DFT results

| compound | space group | functional | remark | formation energy per atom [eV per atom] |
|---|---|---|---|---|
| Ta3Nb4Mn | P4/mmm | r²SCAN+rVV10 | doubtful: a missing or small moment may come from starting with too little spin, or none | 0.03 |
| ordered Ge0.8Si0.2 | C2/m | PET-OMat-S (machine-learned potential) | - | 0.01 |
| Ni3Cu | R-3m | PBEsol | - | 0.02 |
| Cs2Rb2K4PdPt3Te8 | P1 | PBEsol | - | -0.78 |
| Y2RhSi3 | P63/mmc | r2SCAN | - | -1.01 |
| TiMo8 | I4/mmm | HSE06 | doubtful: it includes the strain energy of another functional's geometry | -0.08 |
| MnFe4 | Fmmm | PBEsol | - | 0.03 |
| PdNiCuIn2 | P3m1 | HSE06 | doubtful: it includes the strain energy of another functional's geometry | -0.30 |